Simulation summary

Crystal & Symmetry & Case & Functional & Remark & Result \\
\hline
amorphous SiO$_{2}$ with 4.1 OH/nm² & - & reaction [C11H19O2]* + Hf(NMe2)4 → NMe2* + [C11H19O2]Hf(NMe2)3* (Hf(NMe2)4 = tetrakis(dimethylamido)hafnium) at a full inhibitor layer of 2,2,6,6-tetramethyl-3,5-heptanedione (enol) (bound by Hthd + OH* → C11H19O2* + H2O; 1.4 per nm²), less one molecule per cell,, lateral cell area: 1.45 nm² & ωB97M-V//r2SCAN+rVV10 & not checked against measurements; one patch of a glass that a learned potential made; the slab has a lower form & energy of the adsorbed products relative to the separated reactants 0.54 eV \\
Ge(100)-(2×1):H with one H per dimer atom & - & etch step (*Ge)GeF3 + HF(g) + H2O(g) → *GeH + GeF4(g) + H2O(g) (HF breaking the last Ge-Ge back bond, with H2O as the proton's relay; once the site has reacted with 2 HF), periodic slab with a lateral area of 1.28 nm² & r2SCAN+rVV10 & its k-points omit Γ, so the gap may be too wide & highest occupied level of the slab relative to the vacuum level before reaction -5.47 eV; E$_{LUMO}$ (slab, before reaction, vs. vacuum) -3.99 eV \\
a single S adatom on Cu(111) & - & - & transition-state theory on r2SCAN+rVV10 & this method missed its lab check on barriers; only a scale, as the barrier is under 3 kT & hop frequency per pathway in the easiest direction at 400 °C 2.9e+11 s⁻¹ \\
the gas-phase ion-pair formation e⁻ + iPrCpH → C8H11⁺ (SMILES C[C](C)C1=CC=CC1) + H⁻ + e⁻ & - & parent molecule: 1-isopropylcyclopentadiene & PBE0-D3(BJ)//ωB97X-D3(BJ) & not checked against measurements & thermodynamic threshold energy at 0 K 8.78 eV \\
gas-phase ligand exchange Zn(CH3)2 + Zn(C2H5)2 → Zn(C2H5)(CH3) + Zn(C2H5)(CH3) & - & - & ωB97M-V//ωB97X-D3(BJ) & not checked against measurements & singlet TS enthalpy relative to isolated reactants (T = 298 K) 12.0 kJ mol⁻¹ \\
Ni3Al & Pm-3m & interstitial Cl, most stable site, Cl next to 6 Ni & r²SCAN & run without spin, though r2SCAN would give the crystal moments & shortest Cl-Ni interatomic distance 1.99 Å; distance between the Cl atom and the closest Ni site of the perfect lattice 1.58 Å \\
amorphous In-Zn oxide (In:Zn = 1:3) & - & O atom (bonded to 4 Zn; 3.74 Å from the defect) at interstitial H (charge -1; as a hydroxyl; nearest metals In at 2.4 Å, Zn at 2.5 Å, Zn at 2.6 Å, Zn at 2.8 Å and Zn at 2.9 Å) & HSE06 on r2SCAN geometries & such values missed their lab check; a learned potential made the glass; it may ionize in a larger cell; metals trap two of the electrons, and in HSE06 such forms are almost never as stable as charge +1; includes a lasting rearrangement of the glass & ¹⁷O quadrupole coupling C_Q (eQV_zz/h) -2.35 MHz \\
one N atom replacing one O atom in amorphous In-Ga oxide (In:Ga atomic ratio 2:1) & - & relative to half a molecule each of N$_{2}$ and O$_{2}$, electron chemical potential at the CBM, O site with original nearest neighbours Ga at 1.86, 1.94 Å and In at 2.26 Å & HISS & a learned potential made the glass; not checked against measurements, and a related check on crystals missed; one site in one model & energy of formation for charge state +1 5.42 eV; energy of formation for charge state -1 3.61 eV \\